Calculations on an ordered alloy with Se on 1 of 16 W sites in W in Im-3m (neutral W15Se cell of symmetry Pm-3m) with r2SCAN meta-GGA (remark: good to about 1 Å³) yield a volume change per Se atom relative to the pure host of -0.2 Å3.